Calculations on HgPtTi (space group P4/nmm) ([100]–[001] shear strain: +1.2%) with GGA-PBEsol yield a density of states within about 0.2 eV of the Fermi level of 0.924 states/eV per atom, an energy relative to the unstrained cell of 0.365 meV/atom and a shear stress of 0.572 GPa. Calculations on Zn₂AuBaSi (space group I4mm) with HSEsol+SOC yield a density of states within about 0.2 eV of the Fermi level of 0.314 states/eV per atom. Calculations on Y2FeZnO6 (space group R-3) (on the lattice of La2FeZnO6) with GGA-PBEsol yield a density of states within about 0.2 eV of the Fermi level of 0.603 states/eV per atom, a spin polarisation near the Fermi level of -100 % and a largest spin moment on one atom of 1.611 μB. With GGA-PBEsol, we obtain for Pd₂YAs₂ (space group P3̄m1) (at the lattice parameters of YCu₂As₂) a density of states within about 0.2 eV of the Fermi level of 0.501 states/eV per atom, a Drude plasma energy (mean over directions) of 4.822 eV, a Drude plasma energy (in the basal plane) of 4.677 eV, a Drude plasma energy (along c) of 5.101 eV, a resistivity times mean free path, ρλ (mean over directions) of 12.71 10⁻¹⁶ Ω m² and a resistivity times mean free path, ρλ (in the basal plane) of 13.67 10⁻¹⁶ Ω m².